Calculated properties

Crystal & Space group & Theory & Formation enthalpy [eV atom⁻¹] \\
\hline
orthorhombic SrSnO$_3$ (strontium stannate) & Imma & DFT (PBE) & -2.16 \\